First-principles data

When MnCo3Al4 (space group P4/mmm) is calculated with PBEsol, the N(E) within ~0.4 eV of E_F is 0.529 states/eV per atom, the spin polarization near the Fermi level is -15.98 %, the maximum spin magnetic moment on a single atom is 1.942 μ_B, the magnetocrystalline anisotropy energy (positive for an easy axis) is 0.046 meV/atom, the E_MCA/V (easy axis positive) is 0.639 MJ/m³ and the M_orb for the most magnetic atomic species is 0.034 μ_B.

We ran HSEsol on PdTeSe (space group P-3m1, No. 164) (superlattice, 2/2 stacking) and found that its N(E) within ~0.4 eV of E_F is 0.346 states/eV per atom.

When HfZr6In (space group P-6m2) is calculated with SCAN, the N(E) within ~0.4 eV of E_F is 0.948 states/eV per atom.

When NbPt₃ (space group I4/mmm, No. 139) is calculated with PBEsol, the N(E) within ~0.4 eV of E_F is 0.556 states/eV per atom.